{"compound": "α-cristobalite SiO₂(101) slab bearing 4.9 single silanols (≡Si-OH) per square nanometer of surface", "system": "band of the Si-O stretch of OH bonded to Si (mixed with the motion of the slab's own bonds; the lower in wavenumber of 2 such; one mode per cell) at the reacting site before the step O-HfCl3* + MeNH2 → O-HfCl2(NHMe)* + HCl (earlier: HfCl4 binds at O-H and loses Cl as HCl), supercell cross-section 1.6 nm²", "method": "rev-vdW-DF2", "remark": "not checked against measurements", "infrared intensity (per cell, field normal to the surface) [km/mol]": 41}